Computed values

According to HSE06, Be3(SO4)2Cl2 [Fdd2, #43] has an average volume per atom of 16 Å³ per atom. At the r²SCAN level, La2Ir2Zn [Immm, #71] shows an average volume per atom of 22 Å³ per atom. At the r²SCAN level, ZnGaHfN3 [R3m, #160] shows an average volume per atom of 12 Å³ per atom. According to PBE, TbRuGe [Pnma, #62] has an average volume per atom of 19 Å³ per atom. At the r²SCAN level, OsAsPo [P21/c] shows an average volume per atom of 21 Å³ per atom. According to r2SCAN+U, V2TcO5 [C2/c] has an average volume per atom of 11 Å³ per atom. According to PBEsol, MgNiSb [P4/nmm, #129] has an average volume per atom of 18 Å³ per atom. At the r2SCAN+rVV10 level, MgGaSbTe [P3m1, #156] shows an average volume per atom of 31 Å³ per atom. At the r2SCAN+U level, ZnMn6O7 [R-3, #148] shows an average volume per atom of 11 Å³ per atom. At the r²SCAN level, NaDyTi2O6 [Imm2, #44] shows an average volume per atom of 11 Å³ per atom. At the r2SCAN+rVV10 level, TlLuMg3S5 [P2/m, #10] shows an average volume per atom of 20 Å³ per atom. At the PBE level, PrTmF6 [Fm-3m, #225] shows an average volume per atom of 22 Å³ per atom.